## monoclinic HfO2, point defect C_{i}, net spin 1 μB at charge +3 and 0 μB at charge +2, in a metastable form at charge +3
r²SCAN + one-dimensional multiphonon theory with HSE06 coupling results
remark: one charge is never the lowest (negative U); the host also self-traps holes; the repulsion is overstated; such values missed their lab check badly, and real capture can be far faster
direct multiphonon capture cross-section at 300 K (hole capture at charge +2): 7.6e-23 cm²

## Gd- and Nb-codoped o-HfO2 (Pca2₁), Gd at 3.12% and Nb at 3.12% of the cation sublattice, stress-free, one quasi-random Hf30GdNbO64 cell, single domain, axis 1 the long one and 3 along the polarization as counted from fluorite
HSE06 results
remark: not checked against measurements
piezoelectric constant d33: -1.7 pm/V
piezoelectric constant d31: -4.8 pm/V
piezoelectric constant d32: -1.5 pm/V
piezoelectric constant d15: -3.8 pm/V
piezoelectric constant d24: 6.0 pm/V
piezoelectric constant d33,f of a clamped film (along c): -3.35 pm/V

## 3C-SiC in F-43m, nearest-neighbor v_{Si}–H_{i} pair, 3C polytype, charge -1, spin 1, about C3v symmetry, nucleus: Si with 4 C at 1.83 to 1.91 Å, 1.83 Å from the atom with the most spin, mean of 6 alike
DD-PBE0 on HSE06 geometries results
net spin on the atom (in its Voronoi cell): 0.010 electrons

## amorphous InGaZnO_x (In/Ga/Zn molar ratio 1/1/2), O atom (bonded to 2 In and 2 Zn; 3.53 Å from the defect) at an O vacancy holding two H (charge +2; as one H on metal and a hydroxyl; the missing O was bonded to 1 In and 3 Zn; nearest metals Zn at 2.0 Å, Zn at 2.0 Å, In at 2.1 Å, Zn at 2.4 Å and Zn at 3.6 Å)
r2SCAN results
remark: such values missed their lab check; a learned potential made the glass
quadrupole coupling C_Q of ¹⁷O: -2.53 MHz
field-gradient asymmetry η: 0.43

## cubic Rh in Fm-3m, point defect Zn_{Rh}
RPBE + defect scattering theory results
residual resistivity in the dilute limit: 3.09 μΩ cm per at.%

## cyclo-[CH(SiH2)CHCHCHCH] on Si-terminated Mo3Si(110)
RPBE//rev-vdW-DF2 results
remark: the same calculation in rev-vdW-DF2 missed its lab check
formation energy (against SiH4(g), CH4(g) and H2(g)): 6.15 eV

## gas-phase reaction Hacac → CH3C(O)CHCCH2 + H2O, Hacac: acetylacetone (enol)
transition-state theory on PBE0-D3(BJ) with Lindemann falloff results
remark: the same calculation in ωB97M-V missed its lab check on main-group rates
log10 of the rate constant in s⁻¹ (300 °C, in 100 Pa of N2): -20.9

## boron-doped wurtzite GaN (4.17% of cation sites), (0001) film at -3% biaxial strain, one quasi-random Ga46B2N48 cell
LDA results
remark: not checked against measurements
longitudinal sound speed along c at open circuit: 8.66 km/s

## amorphous InGaZnO_x (In/Ga/Zn molar ratio 1/3/2), Ga atom (neighbours O at 1.81, 1.84, 1.87 and 1.91 Å; nearest metal Ga at 2.77 Å; 3.61 Å from the defect) at an O vacancy (charge +1; the missing O was bonded to 3 Ga; nearest metals Ga at 1.9 Å, Ga at 1.9 Å, Ga at 2.1 Å, Ga at 3.5 Å and Ga at 3.6 Å)
r2SCAN results
remark: a learned potential made the glass; this form is never the stable one in HSE06
net s spin on the atom (in its PAW sphere): 0.006 electrons
net p spin on the atom (in its PAW sphere): 0.006 electrons
net d spin on the atom (in its PAW sphere): 0.001 electrons

## cubic Ru in Fm-3m, In on Ru's site at the coherent twin boundary on (111)
r2SCAN results
remark: not checked against measurements; the reference site may not be converged
segregation energy (on the site nearest the fault plane, negative if bound): 0.412 eV
segregation energy (on the lowest site near the fault, negative if bound): -0.073 eV

## indium zinc oxide (amorphous, 1 In per 1 Zn), H on metal at an O vacancy holding two H (charge +2)
HSE06 on r²SCAN geometries results
remark: such values missed their lab check, which had only other elements; a learned potential made the glass; some sites aren't minima in HSE06
size of the quadrupole coupling C_Q of ²H (mean over 4 sites): 0.043 MHz
size of the quadrupole coupling C_Q of ²H (lowest of 4 sites): 0.038 MHz
size of the quadrupole coupling C_Q of ²H (highest of 4 sites): 0.050 MHz
scatter (1σ) of the size of the quadrupole coupling C_Q of ²H (over 4 sites): 0.006 MHz

## Cl_i in a melt-quenched a-InGaZnO4 model, dT/dt = -3 K/ps during the quench, at a site where it rests at charge -1 as a chloride ion, with Cl bonded to Zn at 2.29 Å, Zn at 2.46 Å, Fermi level at the conduction band minimum, against ½Cl2
HSE06 (relaxed in HSE06) results
remark: a learned potential made the glass; not checked against measurements; one site in one model
formation energy (charge -1): -0.99 eV

## gas-phase dissociative electron attachment e⁻ + Ti(SiH3)(OMe)3 → Ti(OMe)3⁻ + SiH3
r²SCAN-D4//ωB97X-D3(BJ) results
remark: not checked against measurements
thermochemical threshold energy at 0 K: 2.14 eV

## SiO2(101)-supported Cu_5 (α-cristobalite phase, 2.4 –OSiMe3 and 2.4 –OH per nm² of surface), lowest form found, unreacted with the surface
rev-vdW-DF2 results
remark: the same calculation in r2SCAN+rVV10 missed its lab check; an atom lies within the surface; may include a change of the surface itself; includes the cost of raising sunken adatoms to the surface
binding energy per atom against isolated adatoms (positive if bound): 1.46 eV
energy to detach one atom as an isolated adatom: 1.57 eV

## intermediate in the aqueous cleavage of the Si-C bond of Si(CH2SiH3)2F-CH2SiH3 (a cluster model of SiC or SiCO) by OH⁻, 3 further explicit waters, etchant at 1 mol/L, associative path; at this point: adduct
B3LYP-D4/C-PCM results
Si-C distance (bond to the leaving group): 1.895 Å
Si-O distance (new bond): 1.843 Å
angle between the new bond and the bond to the leaving group: 90 degrees

## bare W(110), MoCl5 adsorbed on a full inhibitor layer of isopropanol (bound by iPrOH → C3H7O* + ½ H2; 4.0 per nm²), less one molecule per cell,, 1.48 nm² cell, gas at 10 Pa
transition-state theory on rev-vdW-DF2//r²SCAN+rVV10 results
remark: not checked against measurements; its electronic state is in doubt; with estimated vibrations
log10 of the equilibrium fractional coverage by the intact molecule, ignoring reactions (400 °C): 0.0

## β-Si3N4(0001) with 6.0 NH2 and 6.0 NH per nm², Cl atom (bonded to Zr; accepting an H bond from N; one of 3 alike) of intact adsorbed ZrCl4, coverage 0.67 per nm²
PBEsol ΔSCF on r²SCAN+rVV10 geometries results
remark: not checked against measurements
core-level Cl 2p3/2 binding-energy shift (relative to Cl bonded to Zr in gaseous ZrCl4): -2.59 eV

## adsorbate-free Co(0001), reacted SF6 (split into F4S (on Co) and 2 × F (on Co)), coverage 1.19 per nm²
r²SCAN on r²SCAN+rVV10 geometries results
remark: other products may be lower
work function with the adsorbate: 4.84 eV

## GaSb-I, point defect Ge_{Ga}, in the growth that favours it most, with chemical potentials relative to the elements of 0 eV for Ge and -0.42 eV for Ga
r²SCAN+rVV10 with HSE06 band edges results
remark: an unsure finite-size correction; not checked against measurements
formation energy with Fermi level at valence band top (charge +1): 0.14 eV
formation energy with Fermi level at valence band top (charge 0): 1.01 eV
formation energy with Fermi level at valence band top (charge -1): 2.17 eV
formation energy with Fermi level in mid gap: 0.58 eV

## cubic Cu2O in Pn-3m, point defect Ge_{Cu}, with the pure elements as reservoirs
rev-vdW-DF2 with HSE06 band edges results
remark: not checked against measurements
formation energy with Fermi level in mid gap: 0.53 eV
most stable charge with Fermi level in mid gap: 1 e

## cluster of 6 Ta atoms on Mo(110), lowest heaped or upright form
r²SCAN+rVV10 results
shortest Ta-Ta distance within the cluster: 2.65 Å
shortest distance to a surface Mo atom: 2.58 Å
net Bader charge on the cluster: 0.97 e
net Hirshfeld spin moment on the cluster: 0.0 μB
adhesion energy against the free cluster frozen in this shape (positive if bound): 23.25 eV

## zinc-blende GaP, point defect O_{P}, net spin 0 μB at charge +1 and 1 μB at charge 0
HSE06 results
remark: this level is far from its measurements; such values missed their lab check
emission width at 0 K (electron capture at charge +1): 0.13 eV
emission width at 0 K (hole capture at charge 0): 0.21 eV

## cubic CoSi2 in Fm-3m, fluorite-type structure, in shear on (111) along [-1-12], other stresses relaxed
r2SCAN results
remark: past the first instability in r2SCAN
strain energy (at 35% shear strain): 244.5 meV/atom
strain energy (at 38.5% shear strain): 302.6 meV/atom
strain energy (at 42% shear strain): 363.8 meV/atom

## aniline adsorbed on hydroxylated anatase TiO2(001), with 4.7 terminal OH per nm², coverage 0.78 per nm², intact
HSE06-D3//r²SCAN+rVV10 results
remark: not checked against measurements; the real surface's reconstruction is left out
adsorption energy (negative if bound): -1.19 eV

## amorphous InGaZnO_x (In/Ga/Zn molar ratio 1/2/1), Ga atom (neighbours O at 1.87, 1.88, 1.90 and 2.02 Å; nearest metal Zn at 2.83 Å; 1.85 Å from the defect) at an O vacancy holding one H (charge 0; as H on metal; the missing O was bonded to 1 In and 2 Ga; nearest metals In at 1.7 Å, Ga at 1.8 Å, In at 2.7 Å, Ga at 2.8 Å and Ga at 3.3 Å)
LAK on r²SCAN geometries results
remark: a learned potential made the glass; it may ionize in a larger cell; this form is never the stable one in HSE06
net s spin on the atom (in its PAW sphere): 0.045 electrons
net p spin on the atom (in its PAW sphere): 0.041 electrons
net d spin on the atom (in its PAW sphere): 0.011 electrons

## cubic ordered In0.75Al0.25As in P-43m, point defect H_{As}, an ordered alloy, in the growth that favours it most, with chemical potentials relative to the elements of -0.71 eV for H and -0.72 eV for As
r²SCAN+rVV10 with HSE06 band edges results
remark: not checked against measurements
formation energy with Fermi level at valence band top (charge +2): 1.79 eV
formation energy with Fermi level at valence band top (charge +1): 2.40 eV
formation energy with Fermi level at valence band top (charge 0): 2.57 eV
formation energy with Fermi level at valence band top (charge -1): 3.68 eV
formation energy with Fermi level at valence band top (charge -2): 5.00 eV
formation energy with Fermi level in mid gap: 2.57 eV

## reaction TiCpCl2* → TiCpCl* + Cl* on Al-terminated γ-TiAl(110)
harmonic transition-state theory on rev-vdW-DF2 results
remark: this method missed its lab check on barriers
log10 of the forward rate constant in s⁻¹ (200 °C): 9.8
log10 of the forward rate constant in s⁻¹ (300 °C): 10.4
log10 of the forward rate constant in s⁻¹ (400 °C): 10.7
log10 of the backward rate constant in s⁻¹ (300 °C, per site at unit coverages): 11.3

## GaN in P6_3mc, ordered alloy with Al on 1 of 4 Ga sites, wurtzite structure, neutral Ga3AlN4 cell of symmetry P3m1, Al fills whole (0001) planes, in shear on (10-10) along [-12-10], other stresses relaxed
r2SCAN results
strain energy (at 21% shear strain): 162.9 meV/atom
strain energy (at 24.5% shear strain): 212.4 meV/atom
strain energy (at 28% shear strain): 263.6 meV/atom
strain energy (at 29.8% shear strain): 288.9 meV/atom
strain energy (at 31.5% shear strain): 313.8 meV/atom

## the gas-phase dissociation TiO(OH)2 → Ti(OH)2 + O
CCSD(T)//ωB97X-D3(BJ) results
remark: not checked against measurements; some of this molecule's thresholds have a large triples correction
bond dissociation energy at 0 K: 7.06 eV

## the reaction Ni(CH2CHCH2)(Cp)* → Ni(CH2CHCH)(Cp)* + H* on Al/Ni-terminated NiAl(110) precovered with 2.1 CH2CHCH2 per nm², 0.94 nm² cell
RPBE//rev-vdW-DF2 results
energy of the transition state relative to the gas-phase reactant: 1.95 eV
energy of the transition state less that on the clean surface, both relative to the gas: 0.38 eV

## the reaction SiH4* + F* → SiH3* + HF* on Si-terminated NbSi2(10-12)
rev-vdW-DF2 results
remark: this method missed its lab check
activation barrier from the separately adsorbed reactants: 1.56 eV

## amorphous-phase In2O3, O atom (bonded to 3 In; 2.75 Å from the defect) at interstitial H (charge -1; as H on metal; nearest metals In at 1.7 Å, In at 2.0 Å, In at 3.0 Å, In at 3.1 Å and In at 3.1 Å)
r2SCAN results
remark: not checked against measurements; a learned potential made the glass; usually not the lowest form at this charge; includes a lasting rearrangement of the glass; without the cell's charged background, about 0.2 eV higher per unit of positive charge; with the core hole its sign may differ
initial-state O 1s binding-energy shift (relative to its element's mean in the defect-free film): -0.06 eV
initial-state O 1s binding-energy shift (relative to the same atom without the defect): -0.20 eV